Simulation summary

r2SCAN meta-GGA run on amorphous form of InGaZnO₄, 12 O atoms (those within 4 Å of the defect) at an O vacancy (charge +2; the missing O was bonded to 1 In, 2 Ga and 1 Zn; nearest metals In at 2.3 Å, Zn at 2.3 Å, Ga at 2.4 Å, Ga at 2.7 Å and Ga at 2.9 Å) (remark: not checked against measurements; a learned potential made the glass; includes a lasting rearrangement of the glass; without the cell's charged background, about 0.2 eV higher per unit of positive charge) finished: mean O 1s binding energy shift in the initial-state approximation, relative to the same atoms without the defect = 0.06 eV